Calculated properties

MgCd2ZnO4 (space group Amm2, no. 38)
functional: PBEsol
maximum first-shell bond length around oxygen: 2.193 Å

Fe2WMoO8 (space group P2, no. 3), (010) plane strained biaxially by +1.6%
functional: PBE
maximum first-shell bond length around oxygen: 2.158 Å
strain perpendicular to the (010) plane: -1.537 %